* pristine Al(111), ordered monolayer of the carboxylic acid C3H6O2 (R-COOH → RCOO* + ½ H2, R = ethyl), 4.15 molecules per nm², 2 per cell: r²SCAN+rVV10 on rev-vdW-DF2 geometries (remark: this kind of calculation missed its lab check; such changes were mostly too negative; a thicker slab binds a little more weakly) work-function modification Δϕ due to the coating -1.78 eV
* bare Pt(111), ordered monolayer of the carboxylic acid C12H24O2 (R-COOH → RCOO* + ½ H2, R = undecyl), 5 molecules per nm², 1 per cell: optB88-vdW on rev-vdW-DF2 geometries (remark: this kind of calculation missed its lab check; such changes were mostly too negative; noisy by about 0.05 eV) work-function modification Δϕ due to the coating -2.09 eV
* bare (101̄0) surface of AlN, ordered monolayer of the phosphonic acid C11H26NO3P (R-PO(OH)2 → RPO3H* + H*, R = 11-aminoundecyl, H* on a surface anion), 3.24 molecules per nm², 1 per cell: optB88-vdW on rev-vdW-DF2 geometries (remark: this kind of calculation missed its lab check; such changes were mostly too negative; protons moved, so the layer isn't quite the equation's product) WF shift vs. uncoated substrate (flat-band vacuum-level step) 0.04 eV
* bare monoclinic ZrO2(-111), ordered monolayer of C6H6O (R-OH → RO* + H*, R = phenyl, H* on a surface anion), 4.51 molecules per nm², 2 per cell: rev-vdW-DF2 (remark: this kind of calculation missed its lab check; such changes were mostly too negative) WF shift vs. uncoated substrate (flat-band vacuum-level step) -0.52 eV
* pristine (110) surface of rutile SnO₂, ordered monolayer of the amine C8H19N (R-NH2 → RNH2*, R = octyl), 3.11 molecules per nm², 2 per cell: optB88-vdW on rev-vdW-DF2 geometries (remark: this kind of calculation missed its lab check; sensitive to the slab's thickness; such changes were mostly too negative) WF shift vs. uncoated substrate (flat-band vacuum-level step) -2.46 eV
* pristine Ir(111), ordered monolayer of the phosphonic acid C8H19O3P (R-PO(OH)2 → RPO3* + H2, R = octyl), 3.93 molecules per nm², 1 per cell: BEEF-vdW on rev-vdW-DF2 geometries (remark: this kind of calculation missed its lab check; such changes were mostly too negative) work-function modification Δϕ due to the coating -1.49 eV
* clean β-Ga₂O₃(010), ordered monolayer of the phosphonic acid C8H19O3P (R-PO(OH)2 → RPO3H* + H*, R = octyl, H* on a surface anion), 4.37 molecules per nm², 3 per cell: optB88-vdW on rev-vdW-DF2 geometries (remark: this kind of calculation missed its lab check; such changes were mostly too negative; protons moved, so the layer isn't quite the equation's product) WF shift vs. uncoated substrate (flat-band vacuum-level step) -1.15 eV
* bare w-ZnO(101̄0), ordered monolayer of the amine C10H6F17N (R-NH2 → RNH2*, R = 1H,1H,2H,2H-perfluorodecyl), 2.98 molecules per nm², 1 per cell: BEEF-vdW on rev-vdW-DF2 geometries (remark: this kind of calculation missed its lab check; such changes were mostly too negative) WF shift vs. uncoated substrate (flat-band vacuum-level step) -0.76 eV
* bare Ag(111), ordered monolayer of the phosphonic acid C18H39O3P (R-PO(OH)2 → RPO3* + H2, R = octadecyl), 3.47 molecules per nm², 1 per cell: rev-vdW-DF2 (remark: this kind of calculation missed its lab check; such changes were mostly too negative) work-function modification Δϕ due to the coating 0.10 eV
* pristine (110) surface of rutile TiO₂, ordered monolayer of the amine C12H27N (R-NH2 → RNH2*, R = dodecyl), 2.61 molecules per nm², 1 per cell: rev-vdW-DF2 (remark: this kind of calculation missed its lab check; sensitive to the slab's thickness; such changes were mostly too negative) WF shift vs. uncoated substrate (flat-band vacuum-level step) -1.86 eV
* bare tetragonal SrTiO3(001), SrO-ended, ordered monolayer of the phosphonic acid C10H6F17O3P (R-PO(OH)2 → RPO3H* + H*, R = 1H,1H,2H,2H-perfluorodecyl, H* on a surface anion), 2.2 molecules per nm², 2 per cell: optB88-vdW on rev-vdW-DF2 geometries (remark: this kind of calculation missed its lab check; such changes were mostly too negative; protons moved, so the layer isn't quite the equation's product; includes a rearrangement of the surface) WF shift vs. uncoated substrate (flat-band vacuum-level step) 2.42 eV
* bare Rh(111), ordered monolayer of the phosphonic acid C7H9O3P (R-PO(OH)2 → RPO3H* + ½ H2, R = benzyl), 3.22 molecules per nm², 1 per cell: BEEF-vdW on rev-vdW-DF2 geometries (remark: this kind of calculation missed its lab check; such changes were mostly too negative) work-function modification Δϕ due to the coating -0.93 eV